First-principles data

crystal, space group, system, theory, remark, result, lab value
scheelite lanthanum niobate, -, -1% equibiaxial strain in (001), PBEsol, doubtful, hole effective mass (harmonic mean over directions) 2.041 m0, -
hexagonal Cs3IBr2, No. 187, -, PET-MAD-S 1.6 (machine-learned potential), -, ΔHf -2.0 eV per atom, -
trigonal SnCSi2S8, No. 156, -, PBEsol, -, ρ_calc 1.478 g/cm3; average nearest-neighbor distance 2.002 Å; a-axis length 6.654 Å; length of lattice vector c 12.99 Å; first-shell ⟨d⟩ at the S site 2.015 Å, -
tetragonal BaTiO3, P4mm, +0.5% biaxial strain in the (001) plane, HSE06, -, theoretical energy band gap 3.1 eV, unstrained BaTiO3 (P4mm): band gap 3.1 eV (single crystal)
CrSiTe3, -, "sheet, +3% biaxial strain in its plane", LDA, -, valence band maximum below the vacuum level 5.6 eV, -
rhombohedral cadmium gallate (CdGa2O4), No. 160, -, PBEsol, -, atomic volume 12 Å³/atom, -
GaAlO3, R3c, "+1.5% biaxial strain in the (0001) plane, other dimensions held", PBEsol, -, average nearest-neighbor distance 1.907 Å; minimum first-shell coordination distance d_min of O 1.900 Å; longest center-to-vertex distance in the O coordination polyhedron 2.113 Å, -
cubic CuNi2O4, No. 227, -, PBEsol, -, net magnetization 0.1 μB/atom, -
Pt2AgCu3, Pm, -, MACE-MPA-0 (machine-learned potential), -, B0 165 GPa, -
rhombohedral germanium monosulfide (GeS), No. 160, +0.75% equibiaxial strain in (0001), r2SCAN, doubtful: it relaxed to a cell whose proportions differ from the given one's by over 8%, strain energy 0.483 meV/atom; mean in-plane stress (negative in compression) 0.515 GPa, -
GaAl2N3, P3m1, -, PBE, doubtful: it includes the strain energy of another functional's geometry, ΔHf -1.0 eV per atom, -
InGaTe2, I222, +1% biaxial strain in the (010) plane, PBE, -, atomic volume 32 Å³/atom, -
rhombohedral BaAl2SnO6, No. 155, external pressure of 1.5 GPa, HSE06@PBE, -, theoretical energy band gap 1.7 eV, -
trigonal ordered Sn0.25Ge0.75, No. 164, +1.6% equibiaxial strain in (0001), LDA, without LO-TO splitting, highest Γ-point phonon frequency 272 cm⁻¹, -
Cu2ZnSnS3Se, P1, -, r2SCAN, -, a-axis length 5.479 Å; unit cell dimension b 5.486 Å; length of lattice vector c 6.708 Å; ρ_calc 4.902 g/cm3; average nearest-neighbor distance 2.335 Å; minimum first-shell coordination distance d_min of Zn 2.340 Å, -
rhombohedral GaBNSb, No. 160, external pressure of 9 GPa, PBE, -, atomic volume 15 Å³/atom, -